Calculated properties

When Si on In's site in InAlP2 in P-4m2 is calculated with DD-RSH-CAM (remark: this charge state isn't settled), the distance between Si and its nearest neighbor P in the +1 charge state is 2.30 Å, the distance of the Si atom from the lattice site, charge +1 is 0.03 Å, the distance between Si and its nearest neighbor P in the 0 charge state is 2.30 Å and the distance of the Si atom from the lattice site, charge 0 is 0.01 Å.